Calculated properties

DD-RSH-CAM run on monoclinic CsTaP2O8 in C2/m, no. 12, Si_{P}, substituted fraction x = 1/6 finished: calculated energy gap between occupied and unoccupied states = 6.095 eV, net spin magnetisation per cell = 1 μB, highest spin magnetic moment among all atomic sites = 0.774 μB
SevenNet-l3i5 (machine-learned potential) run on Al2Si2S3O3 in P1 (remark: doubtful: the cell and its end members may not have kept one structure) finished: formation energy referenced to the P-31m phases of AlSiO3 and AlSiS3 = 86.40 meV per atom
GGA-PBEsol run on rhombohedral Al7P2As3Sb2 in R3m, no. 160, neutral V_{P} (site 2 of 2), 56-site supercell (remark: doubtful) finished: net spin magnetisation per cell = 0.282 μB, highest spin magnetic moment among all atomic sites = 0.019 μB
HSE run on CsRbIn2O2 in P1 finished: calculated bandgap = 1.32 eV
LDA run on orthorhombic RbKPtTe2 in Imm2, no. 44, neutral V_{Rb}, 40-atom cell, chemical potentials of the pure elements (remark: doubtful: it includes the strain energy of another functional's geometry) finished: defect formation energy = 2.80 eV
GGA-PBEsol run on rhombohedral KTlO2 in R-3m, no. 166 finished: calculated direct band gap = 1.090 eV
HSE run on tetragonal MgHgSi2P4 in I-4, no. 82 finished: calculated width of the largest electronic gap close to EF = 2.217 eV, calculated energy gap between occupied and unoccupied states = 2.217 eV
r²SCAN run on TiTa2Ru4Al in P4/mmm, (110) surface, 8.7 Å film finished: DOS within ~0.2 eV of EF = 0.511 states/eV per atom
HISS run on tetragonal HfZrTi2As2 in I4mm, no. 107, (1 0 0) slab, 7.5-Å-thick slab finished: calculated bandgap = 0.00 eV
HSE run on tetragonal Nb3Ir4Zn in P4/mmm, no. 123 finished: DOS within ~0.2 eV of EF = 0.651 states/eV per atom
r2SCAN+SOC run on tetragonal Mg5Pt3 in I4/mcm, no. 140, (1 0 1) slab, 7.0-Å-thick slab (remark: doubtful) finished: DOS within ~0.2 eV of EF = 0.352 states/eV per atom
mTASK run on tetragonal AuAlS2 in P4_2/m, no. 84, (1 0 1) slab, 12.5-Å-thick slab finished: E_vac − E_VBM = 6.52 eV